{"compound": "scandium manganese lead silicide (Sc4Mn4PbSi3)", "space_group": "I4mm", "method": "GGA-PBEsol", "incompressibility [GPa]": 114}